crystal	space group	system	functional	conduction-band effective mass [m_0]
potassium peroxide	Cmce	-0.75% strain applied along the [100] axis	DFT-PBEsol	0.97
C24H22N2O4	P-1	under 1.5 GPa	GLLB-SC	1.49
KGaPbS4	I-4	at the lattice parameters of KGaSnS4	DFT-PBEsol	0.58
anti-K2NiF4-type K4OBr2	-	+3% strain applied along the [110] axis	DFT-PBEsol	0.38
KLi3S2	R-3m	-	r2SCAN-L	0.46
Pb2GeS3	Amm2	-	DFT-r2SCAN	0.23
ZrN2O6F2	P-3m1	-	r2SCAN+D3(BJ)	0.85
LaAlSiO	P63mc	under 2.5 GPa	DFT-HSE06	0.28
C2H4S2	Pna21	-	PBEsol+D3(BJ)	2.40
BeMg4Te5	I-4	-	DFT (LDA)	0.15
MgIn2Se2Te2	C2	-3.6% biaxial strain in the (001) plane, other dimensions held	OFR2	0.17
α-strontium metasilicate	C2/c	uniaxial ε_[010] = +2.4%, ε⊥ = 0	DFT-r2SCAN	0.47
Sc3GaAl4N8	Cm	-1% (010) biaxial strain	DFT-r2SCAN	0.35
K4WO5	I4	under biaxial strain of +2% in the (110) plane, other dimensions fixed	DFT-PBEsol	0.69
Ca2HgO3	Immm	-	r2SCAN+D3(BJ)	0.35
sodium aluminum fluoride	I4/mmm	under 5 GPa	DFT (LDA)	0.58